Simulation summary

Compound, System, Functional, Remark, Distance from Mg to its nearest bonded O neighbour [Å], Largest bond length d(Mg–O) [Å], r(Mg_surf–N_ads) [Å]
clean MgO(100), "surface Mg atom (bonded to 5 O, and to N of the adsorbate; level with the adsorbate-free surface's top heavy atom) beside reacted trisilylamine (rearranged), 0.71 nm⁻² coverage", r2SCAN+rVV10, other products may be lower, 1.98, 2.40, 2.15